Computed values

## Ni2RhZn4 (I4/mmm)
DFT-r2SCAN results
CIE 1976 lightness: 83
a* value: -1
colour coordinate b*: 13
C* value in CIELAB color space: 13